First-principles data

[DFT-HSE06] ZrMnPt2, (100) film, about 8 Å thick, with Fe for the outermost Mn: density of states within about 0.2 eV of the Fermi level = 0.334 states/eV per atom, spin polarisation near the Fermi level = 8.68 %, largest spin moment on one atom = 4.191 μB